| Crystal | Case | Theory | Remark | Quadrupole coupling C_Q of ⁷¹Ga [MHz] |
|---|---|---|---|---|
| InGaZnO<sub>4</sub> quenched into the amorphous state at 270 K ps⁻¹ | Ga atom (bonded to 4 O; 3.66 Å from the defect) at interstitial H (charge -1; as H on metal; nearest metals Zn at 1.7 Å, In at 2.0 Å, Zn at 2.1 Å, Ga at 2.7 Å and Ga at 3.4 Å) | HSE06 on r2SCAN geometries | such values missed their lab check; a learned potential made the glass; usually not the lowest form at this charge | -18.0 |